Computed values

DFT (r2SCAN) gives Co11Ni4 (P42/mnm) a local magnetic moment on Ni of 0.73 μB. r2SCAN+rVV10 gives C18H12CrN3O2 (P-1) a local magnetic moment on Cr of 0.87 μB. r2SCAN+rVV10 gives C12H16Br2CuN4O4 (P21/c) a local magnetic moment on Cu of 0.69 μB. r2SCAN+U gives BaGaCr2O8 (P-3, No. 147) a local magnetic moment on Cr of 0.44 μB. DFT (r2SCAN) gives MnFeIr6 (P4/mmm) a local magnetic moment on Mn of -3.47 μB and a local magnetic moment on Fe of 3.20 μB. r2SCAN+U gives Rb3Ag2UCl9 (C2/m, No. 12) a local magnetic moment on U of 1.90 μB. r2SCAN+rVV10 gives KLiNp2Br8 (P-1, No. 2) a local magnetic moment on Np of 3.74 μB. DFT (r2SCAN) predicts that CuCdF6 (R-3, No. 148) has a local magnetic moment on Cu of 0.65 μB.